{"formula": "a 4-layer stack of MoS2 in AbA CaC AcA CaC stacking", "case": "sites lettered from the bottom, anions in capitals", "xc": "rev-vdW-DF2 with spin-orbit coupling", "remark": "not checked against measurements", "fraction of the CBM probability density in layer 1 from the bottom [%]": 10, "fraction of the CBM probability density in layer 2 from the bottom [%]": 37, "fraction of the CBM probability density in layer 3 from the bottom [%]": 35, "fraction of the CBM probability density in layer 4 from the bottom [%]": 18}
{"formula": "4-layer stack of WSi2N4 in AbBcBbA BcCaCcB AbBcBbA BcCaCcB stacking", "case": "sites lettered from the bottom, anions in capitals", "xc": "rev-vdW-DF2 with spin-orbit coupling", "remark": "not checked against measurements", "fraction of the CBM probability density in layer 1 from the bottom [%]": 0.00, "fraction of the CBM probability density in layer 2 from the bottom [%]": 50, "fraction of the CBM probability density in layer 3 from the bottom [%]": 0.00, "fraction of the CBM probability density in layer 4 from the bottom [%]": 50}
{"formula": "a 4-layer stack of InSe in AbbA CaaC BccB CbbC stacking", "case": "sites lettered from the bottom, anions in capitals", "xc": "HSE06 on r²SCAN+rVV10 geometries", "remark": "not checked against measurements", "fraction of the CBM probability density in layer 1 from the bottom [%]": 21, "fraction of the CBM probability density in layer 2 from the bottom [%]": 32, "fraction of the CBM probability density in layer 3 from the bottom [%]": 30, "fraction of the CBM probability density in layer 4 from the bottom [%]": 18}
{"formula": "4-layer stack of BN in Ab Bc Cb Ac stacking", "case": "sites lettered from the bottom, anions in capitals", "xc": "r²SCAN+rVV10", "remark": "not checked against measurements", "fraction of the CBM probability density in layer 1 from the bottom [%]": 10, "fraction of the CBM probability density in layer 2 from the bottom [%]": 40, "fraction of the CBM probability density in layer 3 from the bottom [%]": 40, "fraction of the CBM probability density in layer 4 from the bottom [%]": 10}